Calculated properties

At the DFT-HSE06 level, iron bismuth lead oxide (FeBi2PbO6) in No. 146 (R3 site ordering, fraction of unlike pairs = 29%) (remark: doubtful: it includes the strain energy of another functional's geometry) shows an energy measured from that of the R3 ordering with an unlike-pair fraction of 100% of 0.847 meV per atom.
At the DFT-HSE06 level, Na2MgHgF6 in R3 (R3 order with 50% unlike pairs) shows an energy measured from that of the R3 ordering with an unlike-pair fraction of 100% of 6.106 meV per atom.
According to DFT-HSE06, sodium bismuth tantalum oxide (NaBi2TaO6) in No. 146 (R3 site ordering, fraction of unlike pairs = 46%) has an energy measured from that of the R3 ordering with an unlike-pair fraction of 100% of 38.29 meV per atom.
At the DFT-r2SCAN level, potassium yttrium indium chloride (KYIn2Cl6) in No. 146 (R3 site ordering, fraction of unlike pairs = 40%) (remark: doubtful: a label or description may not fit the structure that was computed) shows an energy measured from that of the R3 ordering with an unlike-pair fraction of 100% of 6.976 meV per atom.
At the DFT-r2SCAN level, lithium sodium lead chloride (LiNaPb2Cl6) in No. 146 (R3 site ordering, fraction of unlike pairs = 25%) shows an energy measured from that of the R3 ordering with an unlike-pair fraction of 100% of 18.35 meV per atom.
At the PET-OMat-S (machine-learned potential) level, potassium scandium thallium chloride (K2ScTlCl6) in No. 146 (R3 site ordering, fraction of unlike pairs = 20%) shows an energy measured from that of the R3 ordering with an unlike-pair fraction of 100% of -0.903 meV per atom.
According to DFT-HSE06, potassium scandium bismuth oxide (KScBi2O6) in No. 146 (R3 site ordering, fraction of unlike pairs = 25%) has an energy measured from that of the R3 ordering with an unlike-pair fraction of 100% of -33.87 meV per atom.
According to DFT-PBEsol, magnesium lanthanum bismuth oxide (Mg2LaBiO6) in No. 146 (R3 site ordering, fraction of unlike pairs = 50%) has an energy measured from that of the R3 ordering with an unlike-pair fraction of 100% of 66.64 meV per atom.